First-principles data

| Crystal | System | Functional | Remark | Result |
|---|---|---|---|---|
| amorphous phase of In-Ga-Zn-O with 1:3:6 cation stoichiometry | metal with a share of the trapped electrons at an O vacancy holding one H (charge -1; with two electrons trapped on metals) | LAK ΔSCF on r²SCAN geometries | not checked against measurements; a learned potential made the glass; some sites may ionize in a larger cell; some sites aren't minima in HSE06; some sites include a lasting rearrangement of the glass; most sites are probably less stable than at charge +1 | Ga 2p XPS BE shift variability between sites where the probed atom is Ga (1 SD, n = 23) 0.24 eV |
| all-amorphous ZrO2-on-Al2O3 stack | Zr atom (bonded to 5 O at 2.00 to 2.13 Å; 2.4 Å from the defect's centre; 0.4 Å into the amorphous ZrO2 from the interface) at an O vacancy (charge 0; 2.0 Å into the amorphous Al2O3 from the interface) in a stack | r²SCAN ΔSCF on HSE06 geometries | atoms' shifts narrowly missed their lab check; one small model of the interface | Zr 3d chemical shift relative to the same atom in the absence of the defect -0.42 eV |